Simulation summary

Formula	Space group	System	Theory	N(E) within ~0.4 eV of EF [states/eV per atom]
LaPdZn	P31m, No. 157	Hf at the La position, 1 in 9	r2SCAN+SOC	0.651
TiMo5Al2	R-3m	neutral Mo vacancy (next to 4 Al, 9 Mo and 1 Ti), 32-atom cell	LDA	0.836
Ti8Al7Ge	Immm, No. 71	close pair	SOGGA	0.845
TiPt7	C2/m, No. 12	Zr at the Ti position, 1 in 4	mBEEF	0.808
YCu7O12	Im-3	-	LDA	0.408
Ti5VC2N4	Cm, No. 8	Hf at the Ti position (site 4 of 5), 1 in 15	mBEEF	0.365
MgLa2Zn	P4/mmm, No. 123	-	HSE12s	0.832
CdSn2Te3	I4/mmm, No. 139	Bi at the Sn position, 1 in 10	BEEF-vdW	0.197
Cu2GeTe3	Cm	Sn substituting for Te (next to 2 Cu and 2 Ge), 1 in 15	LDA	0.289
CaYRhPd	F-43m, No. 216	Li at the Pd position, 1 in 8	GGA-PBEsol	0.454
V6SiC3	P21/m	Bi substituting for Si, 1 in 4	r²SCAN	0.653
Ta5Nb3C2N2	P3m1	Hf substituting for Nb (site 1 of 3), 1 in 12	r²SCAN	0.358
Zr7TaC4N4	Pm, No. 6	Mo at the Zr position (site 3 of 7), 1 in 21	GGA-PBEsol	0.321
Pt2SSe3	P3m1, No. 156	-	LDA	0.208
HfZrTi3N5	R3m, No. 160	neutral Hf vacancy, 40-atom cell	r²SCAN	0.353
TiNb14Al	P4/mmm	neutral Nb vacancy (site 3 of 5), 32-atom cell	HSE	0.975